First-principles data

solid Fe(C5Me5)2 (molecular crystal, space group Cmce, 2 formula units per primitive cell) was studied in r2SCAN+rVV10//rev-vdW-DF2 (remark: the same calculation in rev-vdW-DF2 missed its lab check on differences between like compounds; melting and decomposition are ignored), where its log10 of the vapor pressure in Pa at 25 °C equals -4.9, its log10 of the vapor pressure in Pa at 125 °C equals 0.2, its log10 of the vapor pressure in Pa at 175 °C equals 1.8, its log10 of the vapor pressure in Pa at 225 °C equals 3.1 and its equilibrium sublimation temperature at p = 1 Torr equals 459 K.
Within ωB97M-V//ωB97X-D3(BJ), gaseous MnS (name: manganese monosulfide) (remark: not checked against measurements; spin-contaminated) is found to have a vertical ionization energy of 8.02 eV and an IP_ad of 7.93 eV.
the reaction Ir(MeCp)(chd)* → Ir(cyclo[CH2CHCHCHCHCH])(MeCp)* + H* on Ir(111) precovered with 1.2 (MeCp) per nm² (1.61 nm² cell, chd: 1,3-cyclohexadiene) was studied in harmonic transition-state theory on RPBE//rev-vdW-DF2 (remark: may be too fast, as any rise to the separated fragments isn't counted; the reactant is unbound in this method, so this means little), where its log10 kf(200 °C) in s⁻¹ equals 3.0, its log10 kf(300 °C) in s⁻¹ equals 4.6 and its log10 kf(400 °C) in s⁻¹ equals 5.7.
Within transition-state theory on r2SCAN+rVV10 (no better than guessing on published processes), the initial uptake of HfCl4 after the inhibitor acetylacetone (enol) (100 Pa; a full layer wherever it stays) on disordered RuO2 layer on Ru(0001), with 3.8 OH per nm² (a model of ruthenium's native oxide) versus amorphous SiO2 with 4.1 OH per nm² (p_precursor = 10 Pa) (remark: this method missed its lab check on sticking probabilities; first steps on ideal surfaces, not a film's selectivity; one patch of a glass that a learned potential made; the slab has a lower form; this approach missed its lab check on selectivity; uptake on oxidised Ru is rough) is found to have a log10 of the uptake rate on oxidised Ru over that on SiO₂ at 150 °C of 0.0, a log10 of the uptake rate on oxidised Ru over that on SiO₂ at 250 °C of 0.0 and a log10 of the uptake rate on oxidised Ru over that on SiO₂ at 350 °C of 0.0.
Within scalar-relativistic CCSD(T), a pair of neutral Zn and Os atoms in vacuum (lowest state found, E(AB) − E(A) − E(B)) (remark: not checked against measurements; lacks spin-orbit coupling, which matters here) is found to have an interatomic potential energy U(r) at r = 1 Å of 166.1 eV, an interatomic potential energy U(r) at r = 1.1 Å of 103.8 eV, an interatomic potential energy U(r) at r = 1.2 Å of 65.81 eV, an interatomic potential energy U(r) at r = 1.3 Å of 42.37 eV, an interatomic potential energy U(r) at r = 1.4 Å of 27.72 eV and an interatomic potential energy U(r) at r = 1.5 Å of 18.04 eV.
an added oxygen atom in amorphous W₂N (not ZPE-corrected, lowest-energy site of one cell, surrounding W atoms at 2.00, 2.06, 2.10 and 2.11 Å) was studied in PBEsol on rescaled r2SCAN geometries (remark: not checked against measurements; a cell of the glass isn't fully settled; a learned potential made the glass), where its solution energy per atom at the most stable site relative to triplet O₂ gas equals -3.02 eV.
Within RPBE ΔSCF on r2SCAN+rVV10 geometries, a C atom (bonded to 3 H and C) of intact adsorbed EtCOOH on clean Ru(0001) surface (surface coverage 0.99 nm⁻²) (remark: its lab check passed, but had no case like this; the hole is probably overscreened in this small cell) is found to have a C 1s core-electron binding energy (CEBE) from EF on a scale anchored to one measured line of 285.54 eV.
An O atom (bonded to 2 In and 2 Zn; 3.84 Å from the defect) at interstitial H (charge +1; as a hydroxyl; nearest metals Ga at 2.3 Å, Ga at 2.7 Å, In at 2.8 Å, Zn at 2.9 Å and In at 3.0 Å) in amorphous InGaZnO4 (cooled at 3 K/ps) was studied in HSE06 on r2SCAN geometries (remark: such values missed their lab check; a learned potential made the glass; includes a lasting rearrangement of the glass), where its ¹⁷O quadrupolar coupling constant C_Q equals 2.46 MHz.
Within r²SCAN, a hafnium-for-titanium substitution in TiSi₂ in #70 is found to have a Hf Bader charge of 1.31 e, a magnetic moment on the Hf atom of 0.0 μ_B, a relaxation volume ΔV_rel of 6.4 Å^3, a shortest hafnium-silicon distance of 2.61 Å and a shortest hafnium-titanium distance of 3.19 Å.
Within HSE06 ΔSCF on r2SCAN geometries, an O atom (neighbours In at 2.08 Å (which has 5 O), In at 2.11 Å (6 O), In at 2.16 Å (6 O)) in In-Ga-Zn oxide (amorphous, 10:1:1 metal atomic ratio) (defect-free, melt-quenched sample 2) (remark: not checked against measurements; a learned potential made the glass) is found to have an O 1s XPS binding energy shift vs. the mean over O atoms in the defect-free film of -0.68 eV.
gaseous WCl2Br (name: bromodichlorotungsten) was studied in PBE0-D3(BJ)//ωB97X-D3(BJ) (remark: not checked against measurements; a ground state's spin is unsure), where its IP_ad equals 8.12 eV.
F trapped at a vacancy of Ta in Ta2N in P-31m (F next to 3 Ta and 3 N, including the vacancy's formation, F taken from HF with release of H2, removed Ta referred to the pure element) was studied in PBEsol on rescaled r2SCAN geometries (remark: not checked against measurements), where its solution energy without ZPE correction equals 2.82 eV and its E_sol incl. r2SCAN ZPE equals 2.78 eV.
gaseous MgCl(OSiMe3) (name: chloro(trimethylsiloxo)magnesium) was studied in binary-encounter-Bethe (BEB) theory on Hartree-Fock orbitals with an ωB97M-V threshold (remark: not checked against measurements), where its total electron-impact ionization cross section at 10 eV equals 0.0496 Å², its total electron-impact ionization cross section at 12 eV equals 0.583 Å², its total electron-impact ionization cross section at 15 eV equals 2.41 Å², its total electron-impact ionization cross section at 20 eV equals 7.07 Å², its total electron-impact ionization cross section at 30 eV equals 13.2 Å² and its total electron-impact ionization cross section at 50 eV equals 18.1 Å².
the reaction CCCC* → CCC* + C* on Si-terminated PtSi(011) (axes b < a < c) was studied in harmonic transition-state theory on r2SCAN+rVV10//rev-vdW-DF2 (remark: the same calculation in rev-vdW-DF2 missed its lab check on barriers; the surface itself rearranges), where its log10 kf(200 °C) in s⁻¹ equals -20.4, its log10 kf(300 °C) in s⁻¹ equals -14.6, its log10 kf(400 °C) in s⁻¹ equals -10.6 and its log10 of the backward rate constant in site⁻¹ s⁻¹ at 300 °C and unit coverages equals 4.4.
D513 Cu2Al3(11-20) roughened by 0.5 monolayer of its own atoms on random lattice sites (sample-averaged (N = 2), 142 Å² surface area per cell) was studied in r²SCAN (remark: not checked against measurements; a wider cell would probably scatter more), where its fraction of reflected electrons with conserved in-plane wavevector equals 0.47 and its R_inter (fraction of electrons reflected into another band) equals 0.30.
Within B2GP-PLYP-D3(BJ)//ωB97X-D3(BJ), the gas-phase dissociative electron attachment e⁻ + Hf(OMe)4(AsH3) → Hf(OMe)3(AsH3) + OCH3⁻ (remark: not checked against measurements) is found to have a thermochemical reaction threshold ΔE(0 K) of 3.63 eV.
The etch step H2O2(g) → H2O (near the surface, with no covalent bond to it) + O (on its neighbour Si and a further Si), with the surface's Si-Si parted (the first reaction of H2O2 near the Si-Si back bond of (*Si)2(*SiH)SiH) on Si(100) 2×1 with both atoms of every dimer bearing one H (lateral cell area of 1.18 nm²) was studied in transition-state theory on r2SCAN+rVV10 (remark: this method missed its lab check on barriers; another bond may react more easily), where its log10 r (r in s⁻¹ per free site) from the gas phase at 1 Torr, 25 °C equals -5.3, its log10 r (r in s⁻¹ per free site) from the gas phase at 1 Torr, 250 °C equals -2.1, its log10 r (r in s⁻¹ per free site) from the gas phase at 1 Torr, 600 °C equals -0.2, its common logarithm of the elementary-step rate constant in s⁻¹ at 25 °C, referenced to the adsorbed state equals 0.3, its common logarithm of the elementary-step rate constant in s⁻¹ at 250 °C, referenced to the adsorbed state equals 5.3 and its common logarithm of the elementary-step rate constant in s⁻¹ at 600 °C, referenced to the adsorbed state equals 7.9.
Within TASK on r2SCAN geometries, InAs (F-43m) with Se on 3.7% of the As sites (6.6×10²⁰ cm⁻³) (periodic array of neutral dopants, at the undoped r2SCAN+rVV10 lattice, no spin-orbit coupling) (remark: the same calculation in HSE06 missed its lab check) is found to have a calculated electron-induced band gap change in the pristine host (jellium model, equal carrier density) of -0.023 eV.
An ordered monolayer of the alkyne C10H18 (R-C≡CH → RCC* + ½ H2, R = octyl) on bare Mo(110) surface (molecular coverage 3.58 nm⁻², 1 per periodic cell) was studied in r2SCAN+rVV10 on rev-vdW-DF2 geometries (remark: this kind of calculation missed its lab check; such changes were mostly too negative), where its work function shift relative to the uncoated surface equals -0.93 eV.
the aqueous conversion of [MoO2(C6H5O)(OH)(H2O)2] (distorted octahedral, singlet, ligand bound by 1 phenolic O) to [MoO2(C6H5O)(OH)] (tetrahedral, singlet, ligand bound by 1 phenolic O) (balanced by liquid water; ligand, in any protonation state: phenolate) was studied in LC-ωPBE-D3(BJ)/SMD//B3LYP-D4 with no outer waters (remark: not checked against measurements), where its standard Gibbs free energy change at 25 °C equals -10.8 kJ mol⁻¹.
Within RPBE//rev-vdW-DF2, *SiClI₂ → *SiClI + *I on NbSi₂(101̄2) (Si-terminated) (remark: not checked against measurements) is found to have an energy of reaction with all species adsorbed separately of -0.45 eV.
gaseous Zn(OH)(Me-amd) (name: (N,N'-dimethylacetamidinato)(hydroxo)zinc) was studied in PBE0-D3(BJ)//ωB97X-D3(BJ) (remark: not checked against measurements; the ion is at best metastable), where its anion vertical electron detachment energy (VEDE) equals 0.70 eV.
Within r2SCAN+rVV10, wurtzite AlN with Ca on 25% of the cation sites and Hf on 25% of the cation sites (stress-free, one quasi-random Al24Ca12Hf12N48 cell) is found to have an Al effective coordination number of 3.9, an average bond length of Al of 1.916 Å, a Ca effective coordination number of 4.1, an average bond length of Ca of 2.317 Å, a Hf effective coordination number of 3.9 and an average bond length of Hf of 2.050 Å.
the gas-phase dissociative ionization e⁻ + Al2Me6 → AlMe3⁺ + AlMe3 + 2 e⁻ was studied in PBE0-D3(BJ)//ωB97X-D3(BJ) (remark: not checked against measurements), where its thermochemical reaction threshold ΔE(0 K) equals 9.70 eV.